First-principles data

r2SCAN gives tetragonal chromium boride (Cr3B2) (No. 127) a mean on site force constant (Cr) of 251 N/m and a mean on site force constant (B) of 230 N/m.
r2SCAN+U predicts that monoclinic Fe2Al9Si4O24 (No. 12) (remark: has imaginary modes; may be too low, without LO-TO splitting) has a highest phonon frequency of 1012 cm-1.